Calculated properties

SrCuSi4O10 (space group P4/ncc, No. 130) was studied in r2SCAN+U, where its minimum Si–O interatomic distance equals 1.59 angstrom, its minimum Cu–O interatomic distance equals 1.93 angstrom and its minimum Sr–O interatomic distance equals 2.53 angstrom.

Mg2PtZn6 (space group C2/m, No. 12) was studied in r2SCAN, where its NN Zn–Zn separation equals 2.48 angstrom, its minimum Pt–Zn interatomic distance equals 2.57 angstrom and its minimum Mg–Zn interatomic distance equals 2.82 angstrom.

Within r2SCAN, Ti2Nb6Pt (space group C2/m, No. 12) is found to have a NN Nb–Nb separation of 2.70 angstrom and a minimum Ti–Pt interatomic distance of 2.72 angstrom.

Within r2SCAN+rVV10, NaLi2NpI6 (space group R3) is found to have a minimum Li–I interatomic distance of 2.96 angstrom, a minimum Na–I interatomic distance of 3.11 angstrom and a minimum Np–I interatomic distance of 3.11 angstrom.

SrPd5As3 (space group Cmcm, No. 63) was studied in r2SCAN, where its minimum Pd–As interatomic distance equals 2.39 angstrom and its minimum Sr–As interatomic distance equals 3.35 angstrom.

Within r2SCAN+rVV10, Ba2GaSbO (space group P2_1/m, No. 11) is found to have a minimum Ga–O interatomic distance of 1.90 angstrom, a minimum Ba–O interatomic distance of 2.52 angstrom and a minimum Ga–Sb interatomic distance of 2.92 angstrom.

Within r2SCAN, Lu5Ir4Ge10 (space group P4/mbm, No. 127) is found to have a NN Ge–Ge separation of 2.43 angstrom, a minimum Ir–Ge interatomic distance of 2.44 angstrom and a minimum Lu–Ge interatomic distance of 2.87 angstrom.

Na3RhF7 (space group Cm) was studied in r2SCAN, where its minimum Rh–F interatomic distance equals 1.90 angstrom and its minimum Na–F interatomic distance equals 2.11 angstrom.